Simulation summary

C6H15BaO13P3 (P-1)
functional: r2SCAN+rVV10 shifted to the HSE06 gap
refractive index at 589 nm (at 17° from a): 1.57
refractive index at 589 nm (nearly perpendicular to the ab plane): 1.73
refractive index at 589 nm (at 32° from b): 1.74

Sc₃MgC (P6₃/mmc, hexagonal)
functional: r²SCAN
states at the Fermi level: 0.38 per eV per atom

Hf2MoIr (Fm-3m)
functional: r²SCAN
remark: metallic, and in good metals electrons carry most of the heat
bulk over shear modulus: 2.28
longitudinal sound speed: 4.56 km/s
transverse sound speed: 2.40 km/s
mean sound speed: 2.68 km/s
Debye temperature: 308 K
minimum lattice thermal conductivity: 0.77 W/(m K)

Na2SO4 (Cmcm)
functional: r²SCAN
energy above hull: 0.0 meV/atom
cohesive energy: 4.32 eV/atom
density: 2.74 g/cm³
expt.: density 2.697 g/cm³ (III, 298 K); Na2SO4 (Fddd): cohesive energy 2877.2 kJ/mol (298 K)

TiVGe (I4/mmm)
functional: r²SCAN
absorption of a small sphere in water (400 to 700 nm): 14 μm²/μm³
absorption of a small sphere in water (700 to 1350 nm): 4.4 μm²/μm³

Ba3Pd2Zn3 (Cmcm)
functional: r²SCAN
states at the Fermi level: 0.56 per eV per atom

Ba5Bi2OSe (P4/mmm)
functional: r2SCAN+rVV10 shifted to the HSE06 gap
theoretical onset above band gap: 0.04 eV
onset of direct absorption at 10 per μm: 1.80 eV
direct absorption at 589 nm: 18 per μm
efficiency of an ideal solar cell 0.5 μm thick by direct absorption: 29.4 %

La₂CeN₃ (C2/c, monoclinic)
functional: r²SCAN
electrons per atom (filled shells, Ce 4f): 1.0
band centre from the Fermi level (filled shells, Ce 4f): -0.99 eV
electrons per atom (filled shells, N 2p): 4.0
band centre from the Fermi level (filled shells, N 2p): -2.39 eV